When Hf-site Cd (Cd$_\text{Hf}$) in tetragonal SrHfO$_{3}$ (1-in-6 replacement) is calculated with DFT (PBEsol) (remark: doubtful: two programs disagree under PBEsol), the total spin magnetic moment of the cell is 0.124 μB and the largest local magnetic moment (spin contribution) is 0.026 μB.